Calculations on K3NbF8 (potassium niobium fluoride) in P6_3mc with DFT-r2SCAN yield a modulus of the niobium nuclear quadrupole coupling e²Qq/h of 39.6 MHz and a max. NQR freq. (Nb) of 6.61 MHz.

With DFT-r2SCAN, we obtain for Rb2Cu2US4 in C2/m a modulus of the copper nuclear quadrupole coupling e²Qq/h of 6.64 MHz and a max. NQR freq. (Cu) of 3.43 MHz.

With DFT-r2SCAN, we obtain for ScAuZn in Immm a modulus of the zinc nuclear quadrupole coupling e²Qq/h of 31.3 MHz and a max. NQR freq. (Zn) of 9.35 MHz.

Calculations on BaScPd in P4/nmm with DFT-r2SCAN yield a modulus of the scandium nuclear quadrupole coupling e²Qq/h of 7.36 MHz, a max. NQR freq. (Sc) of 1.58 MHz, a principal component of the electric field gradient at the palladium site of -4.97 ×10²¹ V/m², a η_Q(Pd) of 0.00, a modulus of the palladium nuclear quadrupole coupling e²Qq/h of 79.3 MHz and a max. NQR freq. (Pd) of 23.8 MHz.

With r²SCAN+rVV10, we obtain for KAuThSe3 (potassium gold thorium selenide) in Cmcm a modulus of the thorium nuclear quadrupole coupling e²Qq/h of 878 MHz and a max. NQR freq. (Th) of 255 MHz.

With DFT-r2SCAN, we obtain for La3Ag4Sn2Ge2 (lanthanum silver tin germanide) in Immm a modulus of the germanium nuclear quadrupole coupling e²Qq/h of 34.3 MHz and a max. NQR freq. (Ge) of 5.36 MHz.

Calculations on intermetallic MgZrAl2 in P4/mmm with DFT-r2SCAN yield a modulus of the zirconium nuclear quadrupole coupling e²Qq/h of 2.65 MHz, a max. NQR freq. (Zr) of 0.794 MHz, a principal component of the electric field gradient at the aluminum site of 2.47 ×10²¹ V/m², a η_Q(Al) of 0.65, a modulus of the aluminum nuclear quadrupole coupling e²Qq/h of 8.75 MHz and a max. NQR freq. (Al) of 2.46 MHz.

With DFT-r2SCAN, we obtain for intermetallic MgNiCu2 in I4/mmm a modulus of the nickel nuclear quadrupole coupling e²Qq/h of 9.62 MHz, a max. NQR freq. (Ni) of 4.81 MHz, a principal component of the electric field gradient at the copper site of 0.76 ×10²¹ V/m², a η_Q(Cu) of 0.00, a modulus of the copper nuclear quadrupole coupling e²Qq/h of 4.05 MHz and a max. NQR freq. (Cu) of 2.02 MHz.

Calculations on MnCaOS in Pnma with DFT-r2SCAN yield a modulus of the manganese nuclear quadrupole coupling e²Qq/h of 55.8 MHz, a max. NQR freq. (Mn) of 16.0 MHz, a principal component of the electric field gradient at the oxygen site of 2.38 ×10²¹ V/m², a η_Q(O) of 0.69, a modulus of the oxygen nuclear quadrupole coupling e²Qq/h of 1.47 MHz and a max. NQR freq. (O) of 0.410 MHz.

Calculations on SmAsO4 in I4_1/a with DFT-r2SCAN yield a modulus of the oxygen nuclear quadrupole coupling e²Qq/h of 8.38 MHz and a max. NQR freq. (O) of 2.49 MHz.

With DFT-r2SCAN, we obtain for ZnSrAsH in P4/nmm a modulus of the zinc nuclear quadrupole coupling e²Qq/h of 2.45 MHz, a max. NQR freq. (Zn) of 0.734 MHz, a principal component of the electric field gradient at the arsenic site of 0.43 ×10²¹ V/m², a η_Q(As) of 0.00, a modulus of the arsenic nuclear quadrupole coupling e²Qq/h of 3.21 MHz and a max. NQR freq. (As) of 1.60 MHz.

Calculations on ScZrTaO6 (scandium zirconium tantalum oxide) in P4_2nm with DFT-r2SCAN yield a modulus of the zirconium nuclear quadrupole coupling e²Qq/h of 27.3 MHz, a max. NQR freq. (Zr) of 7.84 MHz, a principal component of the electric field gradient at the tantalum site of -15.9 ×10²¹ V/m², a η_Q(Ta) of 0.61, a modulus of the tantalum nuclear quadrupole coupling e²Qq/h of 1220 MHz and a max. NQR freq. (Ta) of 251 MHz.

Calculations on Cd2Sn2SbP3 in C2 with r²SCAN+rVV10 yield a modulus of the antimony nuclear quadrupole coupling e²Qq/h of 349 MHz and a max. NQR freq. (Sb) of 97.9 MHz.

Calculations on alpha-quartz-type BAsO4 with DFT-r2SCAN yield a modulus of the arsenic nuclear quadrupole coupling e²Qq/h of 28.2 MHz and a max. NQR freq. (As) of 14.2 MHz.

With DFT-r2SCAN, we obtain for Zr4Ga5Al in P4/m a modulus of the aluminum nuclear quadrupole coupling e²Qq/h of 9.23 MHz and a max. NQR freq. (Al) of 2.77 MHz.

Calculations on intermetallic HfMoCu in P4/nmm with DFT-r2SCAN yield a modulus of the molybdenum nuclear quadrupole coupling e²Qq/h of 0.923 MHz, a max. NQR freq. (Mo) of 0.277 MHz, a principal component of the electric field gradient at the copper site of 0.28 ×10²¹ V/m², a η_Q(Cu) of 0.00, a modulus of the copper nuclear quadrupole coupling e²Qq/h of 1.47 MHz and a max. NQR freq. (Cu) of 0.736 MHz.

With r²SCAN+rVV10, we obtain for ordered RbLiPSe3 in C2/m a modulus of the lithium nuclear quadrupole coupling e²Qq/h of 0.149 MHz, a max. NQR freq. (Li) of 0.081 MHz, a principal component of the electric field gradient at the phosphorus site of 0.28 ×10²¹ V/m² and a η_Q(P) of 0.12.

With DFT-r2SCAN, we obtain for intermetallic LaNi2Zn10 in Fmmm a modulus of the nickel nuclear quadrupole coupling e²Qq/h of 8.24 MHz and a max. NQR freq. (Ni) of 4.39 MHz.

With DFT-r2SCAN, we obtain for Sc2GeAs in R-3m a modulus of the germanium nuclear quadrupole coupling e²Qq/h of 62.9 MHz, a max. NQR freq. (Ge) of 10.5 MHz, a principal component of the electric field gradient at the arsenic site of -0.13 ×10²¹ V/m², a η_Q(As) of 0.00, a modulus of the arsenic nuclear quadrupole coupling e²Qq/h of 0.974 MHz and a max. NQR freq. (As) of 0.487 MHz.

With DFT-r2SCAN, we obtain for intermetallic CaIrInGa in Cmc2_1 a modulus of the indium nuclear quadrupole coupling e²Qq/h of 184 MHz, a max. NQR freq. (In) of 30.7 MHz, a principal component of the electric field gradient at the gallium site of 8.44 ×10²¹ V/m², a η_Q(Ga) of 0.03, a modulus of the gallium nuclear quadrupole coupling e²Qq/h of 34.9 MHz and a max. NQR freq. (Ga) of 17.5 MHz.

With r²SCAN+U, we obtain for CrZrF6 (chromium zirconium fluoride) in I4/mmm a modulus of the zirconium nuclear quadrupole coupling e²Qq/h of 30.9 MHz and a max. NQR freq. (Zr) of 9.26 MHz.

With r²SCAN+U, we obtain for CsRbMnF5 (cesium rubidium manganese fluoride) in Pmmm a modulus of the rubidium nuclear quadrupole coupling e²Qq/h of 18.7 MHz, a max. NQR freq. (Rb) of 9.37 MHz, a principal component of the electric field gradient at the manganese site of -6.24 ×10²¹ V/m², a η_Q(Mn) of 0.04, a modulus of the manganese nuclear quadrupole coupling e²Qq/h of 49.8 MHz and a max. NQR freq. (Mn) of 14.9 MHz.

Calculations on BaCu3S3 in R-3 with DFT-r2SCAN yield a modulus of the copper nuclear quadrupole coupling e²Qq/h of 7.35 MHz, a max. NQR freq. (Cu) of 3.70 MHz, a principal component of the electric field gradient at the sulfur site of -2.44 ×10²¹ V/m², a η_Q(S) of 0.43, a modulus of the sulfur nuclear quadrupole coupling e²Qq/h of 4.10 MHz and a max. NQR freq. (S) of 2.11 MHz.

Calculations on Er3Ni6Al2 in Im-3m with DFT-r2SCAN yield a modulus of the aluminum nuclear quadrupole coupling e²Qq/h of 7.82 MHz and a max. NQR freq. (Al) of 2.35 MHz.

With DFT-r2SCAN, we obtain for intermetallic Sc3Mg2Ni2 in Cmmm a modulus of the nickel nuclear quadrupole coupling e²Qq/h of 16.7 MHz and a max. NQR freq. (Ni) of 9.19 MHz.

With DFT-r2SCAN, we obtain for ordered Cs0.5K0.5C2N3 in C2/c a modulus of the potassium nuclear quadrupole coupling e²Qq/h of 1.31 MHz and a max. NQR freq. (K) of 0.752 MHz.

Calculations on intermetallic Ba2Mg6PdGa in R-3m with DFT-r2SCAN yield a modulus of the magnesium nuclear quadrupole coupling e²Qq/h of 10.8 MHz, a max. NQR freq. (Mg) of 3.24 MHz, a principal component of the electric field gradient at the palladium site of -6.34 ×10²¹ V/m², a η_Q(Pd) of 0.00, a modulus of the palladium nuclear quadrupole coupling e²Qq/h of 101 MHz and a max. NQR freq. (Pd) of 30.4 MHz.

Calculations on Cs2YbIBrCl2 in I4mm with r²SCAN+rVV10 yield a modulus of the chlorine nuclear quadrupole coupling e²Qq/h of 7.03 MHz and a max. NQR freq. (Cl) of 3.55 MHz.

Calculations on Cu2Ca3Ge2P4 in P-3m1 with r²SCAN+rVV10 yield a modulus of the germanium nuclear quadrupole coupling e²Qq/h of 19.1 MHz and a max. NQR freq. (Ge) of 3.18 MHz.

Calculations on Cs2Mg(SeO4)2·6H2O Tutton's salt with DFT-r2SCAN yield a modulus of the magnesium nuclear quadrupole coupling e²Qq/h of 3.91 MHz, a max. NQR freq. (Mg) of 1.11 MHz, a principal component of the electric field gradient at the selenium site of -1.38 ×10²¹ V/m² and a η_Q(Se) of 0.87.

With DFT-r2SCAN, we obtain for Nb3Co6Si2 (niobium cobalt silicide) in Im-3m a modulus of the cobalt nuclear quadrupole coupling e²Qq/h of 14.5 MHz, a max. NQR freq. (Co) of 3.00 MHz, a principal component of the electric field gradient at the silicon site of 3.17 ×10²¹ V/m² and a η_Q(Si) of 0.00.

With DFT-r2SCAN, we obtain for Sr3InN3 (strontium indium nitride) in P6_3/m a modulus of the indium nuclear quadrupole coupling e²Qq/h of 572 MHz, a max. NQR freq. (In) of 95.4 MHz, a principal component of the electric field gradient at the nitrogen site of 4.75 ×10²¹ V/m², a η_Q(N) of 0.29, a modulus of the nitrogen nuclear quadrupole coupling e²Qq/h of 2.35 MHz and a max. NQR freq. (N) of 1.93 MHz.